Formula; Space group; Case; Method; Remark; Result
Cu impurity in a Σ3(110) twist boundary of BCC Mo; -; sitting substitutionally on Mo positions, solute excess counted as 1.19 solute atoms per nm²; PBEsol + Landauer transport; "the same calculation in r2SCAN missed its lab check on pure metals' clean boundaries; may not be converged"; "additional specific resistance due to the solute 0.054 fΩ m²; area-normalized resistance 0.796 fΩ m²; mean electron reflection probability 48.8 %; Landauer conductance per unit area 0.6132 ×10¹⁵ S/m²"
gas-phase reaction P(SiMe3)3 → P(SiMe3)2 + SiMe3; -; -; ωB97M-V//PBE0-D3(BJ); -; "bond strength as the dissociation enthalpy at T = 298 K 340.2 kJ mol⁻¹; ΔG (298 K, 1 bar) 277 kJ mol⁻¹; ΔG (500 K, 1 bar) 233 kJ mol⁻¹; ΔG (700 K, 1 bar) 191 kJ mol⁻¹"
ZrO2:Sc,Mo (6.25 and 3.12 cat%, respectively) in the monoclinic P21/c phase; -; zero external stress, random alloy modelled by one Zr29Sc2MoO64 SQS; r²SCAN+rVV10; -; "average dynamical charge of Sc, Born (transverse) 4.02 e; average dynamical charge of Zr, Born (transverse) 5.33 e; average dynamical charge of Mo, Born (transverse) 6.37 e; average dynamical charge of O, Born (transverse) -2.64 e"
the reaction Ta(CH3)* → Ta(CH2)* + H* on Si-terminated TaSi2(10-12); -; -; harmonic transition-state theory on rev-vdW-DF2; "this method missed its lab check on barriers; the barrier may be too low, as DFT didn't follow the whole path"; "200 °C forward rate constant, log10(k/s⁻¹) 1.5; 300 °C forward rate constant, log10(k/s⁻¹) 3.3; 400 °C forward rate constant, log10(k/s⁻¹) 4.5; lg(k_rev/s⁻¹) at 300 °C, site-normalised, unit coverages 6.5"
amorphous InGaZnO4 with a low mass density of 4.75 g cm⁻³; -; "Ga atom (neighbours O at 1.79, 1.83 and 1.88 Å; H at 1.57 Å; nearest metal Ga at 3.00 Å; 1.57 Å from the defect) at interstitial H (charge -1; as H on metal; nearest metals Ga at 1.6 Å, In at 2.3 Å, Zn at 2.7 Å, Ga at 3.0 Å and Ga at 3.0 Å)"; LAK ΔSCF on r²SCAN geometries; "not checked against measurements; a learned potential made the glass; usually not the lowest form at this charge; includes a lasting rearrangement of the glass; without the cell's charged background, about 0.2 eV higher per unit of positive charge"; XPS chemical shift ΔE_b of the Ga 2p level relative to its mean in the defect-free film -0.47 eV
cubic diamond (C); -; point defect Mo(C), q = -1, S = 1/2, n_def = 1 × 10²⁰ cm⁻³, T = 300 K, RTA solution, no scattering by free electrons or holes; r²SCAN + T-matrix and Boltzmann transport; "this method missed its lab check on dopants that give free carriers; leaves out scattering by the defect's spin or reorientation; rough, as its electronic state depends on the k-points; the force constants are rough"; "phonon frequency at 50% cumulative lattice thermal conductivity 11 THz; phonon mean free path Λ corresponding to a normalized cumulative thermal conductivity of 50% 150 nm"
an adatom of Bi on free-standing monolayer GaSe; -; -; HSE06; such sites, shapes and spins missed their lab check; "net magnetic moment from spin at q = +2 1 Bohr magnetons; nearest-neighbour Bi–Se distance in charge state +2 2.73 Å; height of the Bi atom above the outermost atomic plane (q = +2) 1.91 Å; net Bader charge of Bi in the +2 charge state 0.91 e; net magnetic moment from spin at q = +1 2 Bohr magnetons; nearest-neighbour Bi–Se distance in charge state +1 2.70 Å"
SiH2Cl adsorbate on a C54-type TiSi2(111) slab with Si termination and 4.4 preadsorbed CH3CH(CH3)O per nm²; -; supercell area of 1.36 nm²; rev-vdW-DF2; "the surface itself rearranges; the layer has a lower arrangement that the search missed; the search may have missed a lower arrangement of the layer"; "shortest adsorbate-surface Si-Si bond length 2.53 Å; shortest Si-Ti distance (adsorbate Si, surface Ti) 2.62 Å; shortest H-Ti distance (adsorbate H, surface Ti) 1.92 Å; length of the longest Si-H bond within the adsorbed species 1.59 Å; Si–Cl bond length in the adsorbate 2.22 Å"
gaseous disilazane; -; -; PBE0-D3(BJ)//ωB97X-D3(BJ); -; "vertical ionisation energy (VIE) 9.50 eV; IE_ad 9.09 eV"
oxygen vacancy in amorphous indium–gallium–zinc oxide (In:Ga:Zn atomic ratio 1:2:1); -; 171-atom cell, configuration 2; HISS + transition-state theory with r²SCAN prefactors; "a learned potential made the glass; not checked against measurements; corrected for the glass's own relaxation"; "activation energy for defect diffusion (charge +2, 100–400 °C) 1.40 eV; log10 D_0 (cm²/s), q = +2, 100–400 °C -2.1"
amorphous SiO2 with 4.1 OH per nm²; -; Zr atom (bonded to 4 N, and to 2 O of the surface) of intact adsorbed Zr(NMe2)4, coverage 0.69 per nm²; r²SCAN+rVV10; "one small patch, and a learned potential made the glass; the surface is metastable, as it has a lower form; at best metastable, as a reacted form is lower"; "d_min(Zr–N) 2.04 Å; max. Zr-N bond distance 2.32 Å; shortest Zr(adsorbate)–O(surface) bond length 2.51 Å; d_max(Zr–O_surf) 2.62 Å; vertical position with respect to the top non-H surface atom prior to adsorption 0.8 Å"
an isolated pair of neutral He and Br atoms; -; lowest electronic state found, positive if the Br end is positive; scalar-relativistic r²SCAN; -; "dipole moment μ at an interatomic distance of 0.07 Å 1.36 D; dipole moment μ at an interatomic distance of 0.1 Å 1.26 D; dipole moment μ at an interatomic distance of 0.125 Å 1.50 D; dipole moment μ at an interatomic distance of 0.15 Å 1.90 D; dipole moment μ at an interatomic distance of 0.2 Å 2.41 D; dipole moment μ at an interatomic distance of 0.25 Å 2.56 D"
SiC; P63mc; 4H polytype, pure shear stress on the (10-10) plane in the [-12-10] direction; r2SCAN; -; minimum eigenvalue of the acoustic tensor at 24.5% shear strain 44.9 GPa
tellurantimony (Sb2Te3); -; point defect Cr(Sb), Δμ_i = 0 for all elements, relative to the elemental phases; r²SCAN+rVV10 with HSE06 band edges; "an unsure finite-size correction; not checked against measurements"; "midgap formation energy -0.53 eV; favored charge state for the Fermi level at the gap center 0.00 e"
wurtzite GaN with Be on 25% of the cation sites and Si on 25% of the cation sites; -; stress-free, one quasi-random Ga24Be12Si12N48 cell, single domain; LDA; not checked against measurements; "stiffness tensor element c11 389 GPa; stiffness tensor element c12 126 GPa; stiffness tensor element c13 100 GPa; stiffness tensor element c33 434 GPa; stiffness tensor element c44 113 GPa"
gaseous Co(CO)4; -; name: tetracarbonylcobalt; r²SCAN-D4//ωB97X-D3(BJ); a ground state's spin is unsure; IE_ad 8.10 eV
the gas-phase dissociation Ir(C5Me5)(C2H4)2⁺ → Ir(C2H4)2⁺ + C5Me5; -; -; ωB97M-V//ωB97X-D3(BJ); "not checked against measurements; a ground state's spin is unsure"; dissociation energy at 0 K 5.01 eV
polar orthorhombic (Pca21) Hf0.5Zr0.5O2 with Ce on 6.25% of the cation sites; -; (001) film at 0% biaxial strain, one quasi-random Hf15Zr15Ce2O64 cell; PBEsol; not checked against measurements; "mean static relative permittivity at constant strain 25.5; low-frequency dielectric constant along the growth direction at constant strain 26.5; orientationally averaged ε_∞ 5.50; low-frequency dielectric constant along [100], the long axis, at constant strain 22.3; ε_22(0), electronic plus ionic, at fixed strain 27.8; ε_cc(0) at fixed strain, c being the polar axis 26.5"
amorphous In-Ga-Zn oxide (In:Ga:Zn = 1:4:1); -; Zn atom (bonded to 5 O at 1.97 to 2.12 Å), defect-free, quenched sample 2; HSE06 on r²SCAN geometries; "such values missed their lab check; a learned potential made the glass"; ⁶⁷Zn C_Q 14.7 MHz
gas-phase dissociative ionization e⁻ + In(allyl)2 → In(allyl)⁺ + allyl + 2 e⁻; -; -; CCSD(T)//ωB97X-D3(BJ); not checked against measurements; reaction threshold energy from thermochemistry at 0 K 7.25 eV
diamond cubic Si; -; C(Si)-N(i) pair, charge 0, C1 symmetry, atom: the defect's N, with 3 Si as neighbours; r2SCAN; -; "Einstein frequency along the stiffest axis (all other atoms fixed) 759 cm^-1; single-atom vibrational frequency along the axis of intermediate stiffness with all other atoms frozen 675 cm^-1; Einstein-oscillator wavenumber ν̃_E for one atom vibrating along its axis of smallest force constant in an otherwise rigid lattice 293 cm^-1"
aqueous conversion of [FeCl(OH)(H2O)4] (octahedral, quintet) to [FeCl(OH)(H2O)2] (tetrahedral, quintet); -; H₂O(l) used to balance the equation; ωB97M-V/SMD//B3LYP-D4 with no outer waters; not checked against measurements; standard ΔG at 25 °C -9.0 kJ mol⁻¹
reaction Co(EtCp)* → Co* + (EtCp)* on Si-terminated CoSi2(111); -; -; rev-vdW-DF2; "this method missed its lab check; no saddle was found on the path"; E_a along the proposed path (from the adsorbed reactant) 1.52 eV
amorphous Ga2O3; -; O atom (bonded to 3 Ga at 1.88 to 2.06 Å), defect-free, quenched sample 1; r²SCAN with semicore states; "such values missed their lab check; a learned potential made the glass"; ¹⁷O quadrupolar coupling constant C_Q 5.13 MHz
short-circuited Mo(001)/Hf0.5Zr0.5O2(001)/Mo(001) capacitor with the film in the ferroelectric Pca2_1 phase; -; thickness 8 cation planes, chemically ordered alloy, bcc-Mo strained in plane to the ferroelectric, atomically sharp interfaces, monodomain, polarization with respect to the cubic fluorite phase; PBEsol with a finer k-mesh on r²SCAN+rVV10 geometries; "the same calculation in r2SCAN+rVV10 missed its lab check; the electrode is strained by up to 5.6%; includes any change in the interface's bonding"; n-type Schottky barrier for P away from the electrode relative to P toward it -0.26 eV
C–Pd pair (neutral atoms, isolated); -; lowest electronic state found, head-on collision, vs. center-of-mass energy; scalar-relativistic CCSD(T); not checked against measurements; "internuclear separation at closest approach for E = 1 eV 1.318 Å; internuclear separation at closest approach for E = 3 eV 1.266 Å; internuclear separation at closest approach for E = 10 eV 1.152 Å; internuclear separation at closest approach for E = 30 eV 0.995 Å; internuclear separation at closest approach for E = 100 eV 0.797 Å; internuclear separation at closest approach for E = 300 eV 0.614 Å"
product complex of the vapor-phase ligand redistribution TaF5 + Al(CH3)3 → Ta(CH3)F4 + Al(CH3)2F; -; spin multiplicity 1; ωB97X-D3(BJ); -; "scissile Ta–F bond distance 2.09 Å; Mayer bond order for the tantalum–fluorine bond that undergoes cleavage in the reaction 0.48; scissile Al–C bond distance 3.50 Å; Mayer bond order for the aluminum–carbon bond that undergoes cleavage in the reaction 0.00; d(Ta–C) for the bond formed by the reaction 2.16 Å; MBO of the Ta–C bond that forms in the reaction 1.12"
wurtzite Al0.67Sc0.33N(0001) capacitor with Ti-terminated TiB2(0001) electrodes under short-circuit boundary conditions; -; t = 8 cation layers, ordered zigzag chains of minority cations, TiB2 (AlB2 type) strained to film, monodomain, abrupt interfaces; r²SCAN+rVV10; "not checked against measurements; the electrode is strained by up to 6.8%; sensitive to spin"; D at the film center 116.7 μC/cm2
hydroxylated (111)-oriented slab of bixbyite Y2O3 with 3.1 bridged OH groups per nm²; -; "C atom (in C6H6N; bonded to H and 2 C; C-C 1.38 to 1.40 Å; one of 2 alike) of the adsorbed product of the step OH* + aniline → NHPh* + H2O, adsorbate coverage of 0.52 per nm²"; r²SCAN+rVV10; the product may have lower forms; "bonded C–H distance 1.08 Å; vertical position with respect to the top non-H surface atom prior to adsorption 1.5 Å"
Si2/CoSi(100) with mixed Co/Si termination; -; -; r²SCAN+rVV10//rev-vdW-DF2; "the same calculation in rev-vdW-DF2 missed its lab check; the slab's lower magnetic state isn't used"; formation energy ΔE_f with respect to gaseous SiH4 and H2 -0.85 eV
Ta-substituted SnO2 (P42/mnm, 3.12% of the Sn sublattice, dopant concentration 8.6×10²⁰ cm⁻³); -; periodic charge-neutral doping, pristine r2SCAN lattice constants, SOC not included; TASK on r²SCAN geometries; not checked against measurements; "band velocity at E_F normalised to the undoped value after correction for band folding by the dopant array 0.95; fraction of spectral weight remaining in the unfolded band at the Fermi surface (FS) 94 %; proportion of the band's wavefunction weight on Ta sites at E = E_F 1.6 %; Fermi-surface band character from the original atom on the dopant site, before substitution 1.7 %"
La/Al co-doped SrTiO3 perovskite (1 La replacing Sr and 1 Al replacing Ti per 4 f.u.); -; lowest arrangement found, (110) film clamped to the lattice of SrRuO3, space group P1, pseudocubic axes a ≤ b; PBEsol; "not checked against measurements; for one orientation of the dopants"; "a-axis length 3.860 Å; b-axis length 3.867 Å; unit cell parameter c 3.900 Å; cell volume per formula unit 58.20 Å^3; mean angle subtended at a shared anion by adjacent octahedral cations 169.4 deg; maximum angular distortion of the unit cell from 90° 1.1 deg"